| compound | symmetry | system | theory | remark | result |
|---|---|---|---|---|---|
| cubic LiTi₄O₈ | #216 | - | Meep, on r²SCAN | - | wire-grid extinction ratio at 248 nm 14.8 dB; wire-grid transmittance at 248 nm 58 % |
| CuBe2GaSe4 | I-4 | - | HSE06 hybrid DFT | - | calculated least direct gap 2.53 eV |
| orthorhombic La₃Mg₂Ga₉ | #71 | - | r2SCAN meta-GGA | - | calculated band gap 0.0 eV |
| tetragonal TiTa₄W₃ | #123 | spin-orbit: if heavy | the Boltzmann equation for a metal (on r²SCAN's electron-phonon coupling, with PBEsol's spin-orbit correction) | - | phonon-limited resistivity at 300 K in r2SCAN, with any correction for spin-orbit coupling 20.83 μΩ cm; phonon-limited resistivity at 300 K along the best direction 16.75 μΩ cm; ratio of the highest to the lowest resistivity by direction 2.42; mean free path of electrons at 300 K in r2SCAN, with any correction for spin-orbit coupling 3.8 nm; Drude lifetime of the electrons at 300 K in r2SCAN, with any correction for spin-orbit coupling 6.3 fs; resistivity at 300 K of a square wire 8 nm wide in r2SCAN, with any correction for spin-orbit coupling 23.0 μΩ cm |
| hexagonal CaPdIn | #189 | - | r2SCAN meta-GGA | - | bulk modulus 69 GPa |
| tetragonal Zr₅In₄Al | #123 | - | r2SCAN meta-GGA | - | width of the hyperbolic range of photon energy 0.00 eV; chroma C* 3; lightness L* 73; redness a* 3; yellowness b* 0.0; least plasma energy over polarisations 2.51 eV |
| hexagonal LuPdAl | #189 | - | r2SCAN meta-GGA | - | density 9.03 g/cm³; energy above competing phases 16 meV/atom; cohesive energy 4.91 eV/atom; states at Fermi level 0.57 per eV per atom |
| (111̄)-oriented monoclinic Ca(IO₃)₂·H₂O surface | #14 | - | r2SCAN meta-GGA | perhaps lowered by a distortion | surface energy 0.4 J/m2 |
| tetragonal PbSe₂ | #140 | - | r²SCAN+rVV10, with independent particles | - | film's extinction coefficient k at 193 nm 1.96; film's refractive index n at 193 nm 1.17; thickness for an optical density of 3 at 193 nm 57 nm |
| orthorhombic Zr₄Ga₂S | #55 | - | r²SCAN, from the optical spectrum | - | plasma energy of the free electrons 3.04 eV |
| orthorhombic Fe₅Ni | #65 | - | r²SCAN+DMFT at 600 K with a fixed double counting, paramagnetic, with an assumed rate for phonons | - | resistivity at 600 K by DMFT 72 μΩ cm; paramagnet's Seebeck coefficient at 600 K by DMFT -1 μV/K |
| Ag2CuCoO4 | P2/m | - | r²SCAN+U | - | energy of formation -0.7 eV/atom |
| (112)-oriented orthorhombic YAlO₃ surface | - | - | r2SCAN meta-GGA | - | surface energy 1.7 J/m2 |
| rhombohedral PbNb2O6 | R3m | - | r²SCANh | - | electronic permittivity 5.19; lowest optical vibration at Γ -20 cm⁻¹; highest vibration at Γ, with the longitudinal shift 937 cm⁻¹ |
| rhombohedral Ca₂PI | #166 | - | r2SCAN meta-GGA | - | energy of formation -1.6 eV/atom |
| MgGeAs2 | I-42d | - | HSE06+D3 | - | calculated least direct gap 1.78 eV; calculated band gap with spin-orbit coupling 1.72 eV; density 4.33 g/cm³; energy above competing phases 33 meV/atom |